First-principles data

At the PBE level, chlorine substituting for selenium (7-fold site) in Na6Se4Zn (space group No. 186) (1 in 16) (remark: doubtful: it includes the strain energy of another functional's geometry) shows a ΔE_sub of 0.17 eV.

At the PBEsol level, ZrTi3N4 (space group C2/m) shows an average nearest-neighbor distance around Ti (CN = 6) of 2.134 Å.

At the RPBE level, CdGe2P4Zn (space group No. 82) shows a computed largest energy gap near the Fermi level of 1.212 eV and a computed energy gap between occupied and unoccupied states of 1.212 eV.

At the r2SCAN level, N6Sc5Y (space group No. 10) shows a lattice constant a of 5.611 Å, a b-axis length of 3.238 Å and a c-axis length of 7.931 Å.

According to PBEsol, Rb2AgSbCl6 (space group Fm-3m) has a max. Γ phonon freq. (computed cell) of 277.9 cm^-1.

At the PBEsol level, AuLa2Pt3Si2Sn2 (space group No. 5) shows a heat of formation of -0.80 eV per atom.

According to PBE, delafossite AgAlO2 (space group R-3m) has a lattice constant a of 2.912 Å and a c-axis length of 18.51 Å. In the lab, it shows a = 2.89, c = 18.27 Å.

At the MACE-MPA-0+D3(BJ) (machine-learned potential) level, As2GaIn3P2 (space group No. 38) shows a GH of 25.76 GPa, an E_VRH of 68.40 GPa, an energy of mixing ΔE_mix (reference states: In3GaP4 and In3GaAs4, both in space group Amm2) of -4.894 meV per atom, an isotropic Poisson ratio (VRH) of 0.328, an empirical Vickers hardness estimate of 3.890 GPa and a vL (polycrystal) of 4.468 km s⁻¹.

According to RPBE, the (11-20) surface of TaSiC2 (space group R3m) (9.6 Å film) has an E_vac − EF of 3.83 eV.

At the PBEsol level, chlorine substituting for fluorine in α-CaF2 (1 in 32) shows a ΔE_sub of 3.31 eV.

At the PBE level, Ge2Pb8SiSn (space group No. 139) shows a heat of formation of 0.16 eV per atom.

According to PBE+D3, a 2D form of CuInP2Se6 (space group No. 163) (1 layer) has a computed Eg of 0.62 eV.